Computed values

compound  space group  case  functional  remark  result
Ge5MgSe4Te2  Pmm2  -  DFT-LDA  -  D(E) averaged from about 0.4 eV below to about 0.4 eV above EF 0.334 states/eV per atom
Au3Pd4Cr  I4/mmm  spins alternating (001) planes  GGA-PBEsol  doubtful  D(E) averaged from about 0.4 eV below to about 0.4 eV above EF 0.862 states/eV per atom; maximum site-projected spin moment 3.001 μB; E − E(FM start) 41.98 meV per Cr atom
WZr2Hf3N6  P3m1  -  GGA-PBEsol  -  D(E) averaged from about 0.4 eV below to about 0.4 eV above EF 0.363 states/eV per atom; arithmetic mean of the Voigt and Reuss shear moduli 144.6 GPa; polycrystalline Young's modulus (Hill) 371.1 GPa; C11 513.0 GPa; C12 171.7 GPa; C13 168.0 GPa
TaTi3C3  Cmcm  +0.8% biaxial strain in the (010) plane  HSE  -  D(E) averaged from about 0.4 eV below to about 0.4 eV above EF 0.285 states/eV per atom; strain-induced change in total energy 2.397 meV per atom; direction-averaged in-plane stress σip (positive for tension) 4.024 GPa
ZrAuSb  Pnma  -  r²SCAN  -  D(E) averaged from about 0.4 eV below to about 0.4 eV above EF 0.406 states/eV per atom
Lu6Se5  C2/m  -0.8% biaxial strain in the (001) plane  SOGGA  -  D(E) averaged from about 0.4 eV below to about 0.4 eV above EF 0.545 states/eV per atom
Ga  R-3m  -1.5% biaxial strain in the (0001) plane  BEEF-vdW  -  D(E) averaged from about 0.4 eV below to about 0.4 eV above EF 0.324 states/eV per atom; direction-averaged in-plane stress σip (positive for tension) -1.271 GPa
Ni3MgLi2H9  P-3m1  -3% biaxial strain in the (0001) plane  r²SCAN  -  D(E) averaged from about 0.4 eV below to about 0.4 eV above EF 0.128 states/eV per atom; strain-induced change in total energy 7.523 meV per atom; direction-averaged in-plane stress σip (positive for tension) -6.009 GPa